First-principles data

Compound; Symmetry; Case; Method; Atomic volume [A^3/atom]
trigonal LiZr₂RhIrCuSn₂; P3m1, #156; -; r2SCAN+rVV10; 17.6
cubic Zr₆NbN₈; Fm3̄m, #225; -; DFT (r2SCAN); 12.5
monoclinic Pd₂TiO₆; C2/m, #12; -; DFT (r2SCAN); 11.3
Ca2MgTe3; P2/m; -; r2SCAN+rVV10; 32.3
monoclinic YAsO₃; P2₁/c, #14; -; r2SCAN+rVV10; 14.9
AlNOF4; Pc; -; r2SCAN+rVV10; 11.0
tetragonal Li₅Sc₄NbRh₄HgSn₅; I4̄, #82; -; DFT (r2SCAN); 16.9
trigonal YAg₃Te₃; P3̄1m, #162; -; r2SCAN+rVV10; 27.3
cubic NiCo₂Se₄; Fd3̄m, #227; -; DFT (r2SCAN); 16.9
cubic Cs₄HgGa₁₂Sb₆P₄; I4̄3m, #217; -; DFT (r2SCAN); 25.6
rhombohedral Ga₃SiAs₃; R3, #146; non-spin-polarized; DFT (r2SCAN); 22.4
monoclinic In₂Te₃Se₂; C2/m, #12; -; r2SCAN+rVV10; 31.1
tetragonal BaCu₂O₄; P4/mnc, #128; -; r2SCAN+U; 15.8
LiCo2VO6; Cmc21; -; r2SCAN+U; 10.2
rhombohedral Mg₃Al₃N₅; R3m, #160; -; DFT (r2SCAN); 11.2
Ba3BO4F; I4/mcm; -; DFT (r2SCAN); 15.2